Task: estimate the r2SCAN meta-GGA result for ScHf4Ti (space group C2).
Answer: average interband dielectric loss factor ε″ over the 800–2500 nm band 37

Q: What does r2SCAN meta-GGA give for EuAg3P2S8 (space group C2/c)?
A: The N(EF) is 0.54 per eV per atom.